{"formula": "Ge1 K1 Sb1", "sg": "P63mc", "xc": "r2SCAN meta-GGA", "volume [Å³/atom]": 32}
{"formula": "Ba2 O6 Sb1 Sn1", "sg": "Fm-3m", "xc": "N12-SX", "calculated band gap [eV]": 0.0}
{"formula": "Au5 Pd1", "sg": "Cmmm", "xc": "r2SCAN meta-GGA", "volume [Å³/atom]": 17}
{"formula": "C1 K1 N1", "sg": "Pnma", "xc": "DFT-LDA", "volume [Å³/atom]": 35}
{"formula": "As3 Ga3 In2 P2", "sg": "Imm2", "case": "-1% biaxial strain in the (001) plane", "xc": "optB88-vdW", "volume [Å³/atom]": 25}
{"formula": "Ga3Al2AsBi4", "sg": "Imm2", "xc": "DFT-LDA", "density of states within about 0.2 eV of the Fermi level [states/eV per atom]": 0.078}
{"formula": "Ca1 La1 Si2", "sg": "Cmcm", "case": "on the lattice of BaLaSi2", "xc": "HISS", "calculated band gap [eV]": 0.0}
{"formula": "CoPtSi4", "sg": "P4/mmm", "case": "at 6 GPa", "xc": "DFT-LDA", "calculated band gap [eV]": 0.0}
{"formula": "Ag1 Ca2 Mg3", "sg": "R-3m", "xc": "GGA-PBEsol", "energy of formation [eV/atom]": -0.2}
{"formula": "Li1 Nb1 O2", "sg": "R3m", "xc": "M06-SX", "calculated band gap [eV]": 2.7}
{"formula": "O1 Pb4 S7", "sg": "P1", "xc": "GAM", "remark": "doubtful: it includes the strain energy of another functional's geometry", "energy of formation [eV/atom]": -0.3}
{"formula": "Zr4C3P", "sg": "Pm-3m", "xc": "PET-OMAD-S (machine-learned potential)", "shear modulus (Hill average) [GPa]": 121.3, "Young's modulus (Hill average) [GPa]": 304.5, "highest zone-centre vibration of the computed cell [cm⁻¹]": 519.2, "energy of mixing from ZrC and ZrP in the Fm-3m structure [meV/atom]": 173.8, "Poisson's ratio (Hill average)": 0.255, "longitudinal speed of sound in a polycrystal [km/s]": 7.609}
{"formula": "cinnabar-type CdTe", "case": "-0.5% uniaxial strain along [1-100]", "xc": "GGA-PBEsol", "energy relative to the unstrained cell [meV/atom]": 0.123, "uniaxial stress, positive in tension [GPa]": -0.206}
{"formula": "CsLiTe", "sg": "P4/nmm", "xc": "rSCAN", "volume [Å³/atom]": 36}
{"formula": "AuNi2In", "sg": "F222", "xc": "GGA-PBEsol", "lattice constant a [Å]": 5.393, "lattice constant b [Å]": 5.396, "lattice constant c [Å]": 7.822, "density [g/cm³]": 12.52, "mean distance to the nearest neighbour [Å]": 2.696, "mean distance from Ni to its 12 nearest neighbours [Å]": 2.720}
{"formula": "Nb1 Si4 Ti4 V1", "sg": "P4/m", "xc": "DFT-LDA", "remark": "doubtful: it includes the strain energy of another functional's geometry", "energy of mixing from Ti2NbSi2 and Ti2VSi2 in the P4/mbm structure [meV/atom]": 7.309}
{"formula": "Co1 Fe1 Ga1 V1", "sg": "F-43m", "case": "+1.6% biaxial strain in the (001) plane, other dimensions held", "xc": "DFT-LDA", "density of states within about 0.2 eV of the Fermi level [states/eV per atom]": 0.991, "mean Fermi velocity [10⁵ m/s]": 1.369, "spin polarisation near the Fermi level [%]": 60.60, "largest spin moment on one atom [μB]": 0.498}
{"formula": "Al1 Au2 Mg1", "sg": "P4/mmm", "xc": "HSE06 hybrid DFT", "energy of formation [eV/atom]": -0.5}
{"formula": "Br1 Cl2 H1 Na4", "sg": "P2/m", "xc": "GGA-PBEsol", "volume [Å³/atom]": 22}
{"formula": "Mg2 O1 S1", "sg": "Pmmn", "xc": "r2SCAN meta-GGA", "energy of formation [eV/atom]": -2.3}
{"formula": "Al2 Cd1", "sg": "Fm-3m", "xc": "vdW-DF", "lowest optical phonon at the zone centre (negative if imaginary) [cm⁻¹]": 155.2}
{"formula": "Be1 Cu2 Se4 Si1", "sg": "I-42m", "xc": "GGA-PBEsol", "energy of formation [eV/atom]": -0.4}
{"formula": "IrNi", "sg": "R-3m", "xc": "r2SCAN meta-GGA", "resistivity times mean free path, ρλ (in the basal plane) [10⁻¹⁶ Ω m²]": 4.536, "resistivity times mean free path, ρλ (along c) [10⁻¹⁶ Ω m²]": 3.917}
{"formula": "BaAgInGa2", "sg": "Imm2", "xc": "r2SCAN meta-GGA", "energy of formation [eV/atom]": -0.4}
{"formula": "Au1 Pd1 Pt1 Sn2", "sg": "P3m1", "xc": "MS1", "density of states within about 0.2 eV of the Fermi level [states/eV per atom]": 0.347}
{"formula": "Bi2 Mg2 O7", "sg": "C2/m", "xc": "HSE06 hybrid DFT", "calculated band gap [eV]": 2.2}
{"formula": "Hf1 Pt1 Rh1", "sg": "P63/mmc", "xc": "HSE06 hybrid DFT", "density of states within about 0.2 eV of the Fermi level [states/eV per atom]": 0.440}
{"formula": "Ca1 Sn2 Y1", "sg": "P4/mmm", "xc": "HSEsol", "calculated band gap [eV]": 0.0}
{"formula": "ferruccite (NaBF4)", "experiment": "refractive index 1.3012 (orthorhombic, at 589 nm, middle principal value)", "xc": "HSE06+BSE", "binding energy of the lowest direct exciton [eV]": 2.391, "energy of the lowest bright exciton [eV]": 8.812, "refractive index at 589 nm with excitons": 1.352}
{"formula": "Al1 Rh2 Si1", "sg": "P4/mmm", "xc": "optPBE-vdW", "density of states within about 0.2 eV of the Fermi level [states/eV per atom]": 0.346, "mean Fermi velocity [10⁵ m/s]": 5.558}
{"formula": "TiV2S4Se2", "sg": "P-3m1", "xc": "r²SCAN+rVV10", "energy of formation [eV/atom]": -1.2}
{"formula": "B2 SrTe", "xc": "AFQMC", "volume [Å³/atom]": 33}